Simulation summary

## CuTi₄N₂ (R3̄m), (101̄4) slab
DFT-r2SCAN results
surface formation energy: 1.96 J/m^2

## Ti6ON2 (Pnnm), (102) surface
r²SCAN+rVV10 results
surface formation energy: 2.96 J/m^2

## Ta₄Sr₅O₁₅ (P3̄m1), (0001) slab
r²SCAN+rVV10 results
surface formation energy: 1.13 J/m^2

## ditungsten boride (I4/mcm), (312) slab
DFT-r2SCAN results
surface formation energy: 3.51 J/m^2

## half-Heusler BiCuMg, (331) slab
DFT-PBEsol results
surface formation energy: 0.79 J/m^2

## Ir₂LaGe₂ (P4/nmm), (101) slab
r²SCAN+rVV10 results
surface formation energy: 1.68 J/m^2

## Ir₂Ni₃ (R3̄m), (011̄2) slab
DFT-r2SCAN results
surface formation energy: 2.43 J/m^2

## MgZrAl2 (P4/mmm), (100) surface
DFT-r2SCAN results
surface formation energy: 1.50 J/m^2